r2SCAN gives K substituting for Y in AlB2-type YB$_2$ (1 in 8) an electronic DOS in a window of about ±0.4 eV centered on the Fermi energy of 0.313 states/eV per atom.

evGW0@r2SCAN predicts that Si substituting for Ni in spinel Ni$_2$GeO$_4$ (1 in 8) has a calculated maximum bandgap in the neighbourhood of the Fermi energy of 2.095 eV and a calculated occupied-unoccupied gap of 2.095 eV.

PBEsol predicts that the (110) facet of Rh$_4$Pt$_5$Zn (P4/mmm) (3.9 Å film) has an electronic DOS in a window of about ±0.2 eV centered on the Fermi energy of 1.759 states/eV per atom.

N12-SX gives the (100) facet of MgHg$_4$STe$_4$ (I$\bar{4}$m2) (9.1 Å film) a VBM depth below vacuum of 5.31 eV.

r2SCAN gives the (100) facet of MoPt$_3$ (I4/mmm) (5.8 Å film) a ⟨d$_{NN}$⟩ of 2.696 Å, a film thickness measured between the outermost atomic centers of 3.823 Å and a shortest interatomic distance d$_{min}$ of 2.684 Å.

PET-OMAD-S (machine-learned potential) gives the (10-10) surface of Y4Zn3Sn (R-3m) (5.8 Å film) a surface formation energy of 1.13 J/m^2.

PBEsol gives the (11$\bar{2}$0) facet of Zn$_2$InSb$_2$ (P$\bar{3}$m1) (8.6 Å film) a surface formation energy of 0.48 J/m^2.

HSEsol predicts that the (101) surface of Fe5Co4Ni (P4/m) (10.3 Å film) (remark: doubtful: it includes the strain energy of another functional's geometry) has a surface formation energy of 2.93 J/m^2.

PBEsol predicts that a neutral native C interstitial in Fe$_3$C (P6$_3$22) (24-atom cell, C-rich) (remark: doubtful: the cell's symmetry or starting geometry may have kept it from a lower structure) has a formation energy E$_f$ of 1.55 eV.

HISS gives Sc$_2$In$_3$N$_5$ (R3m) an electron effective mass of 0.23 mₑ.

r2SCAN predicts that a neutral Pt antisite on the Pd site in Ti$_2$MnPt$_2$PdAl$_2$ (P$\bar{4}$m2) (32-atom cell) has an electronic DOS in a window of about ±0.4 eV centered on the Fermi energy of 0.482 states/eV per atom.

r2SCAN gives Pd substituting for Al (next to 6 Al and 6 Co) in Co$_2$Al$_5$ (P6$_3$/mmc) (1 in 20) an electronic DOS in a window of about ±0.4 eV centered on the Fermi energy of 0.360 states/eV per atom.

r2SCAN+SOC predicts that the (100) facet of ScPd$_2$Cu (I4/mmm) (10.1 Å film) has a vacuum work function of 3.85 eV.

r2SCAN+rVV10 predicts that Ni$_5$AuCu$_2$In$_4$ (P3m1) has an electronic DOS in a window of about ±0.4 eV centered on the Fermi energy of 0.490 states/eV per atom.

PET-OMAD-S (machine-learned potential) gives Sn$_3$Si$_2$ (R3m) an enthalpy of formation of 0.12 eV/atom.

PBEsol gives neutral interstitial He in Ir$_4$Ga$_3$Al (P4/mmm) (32-atom cell) (remark: doubtful) an electronic DOS in a window of about ±0.4 eV centered on the Fermi energy of 0.274 states/eV per atom.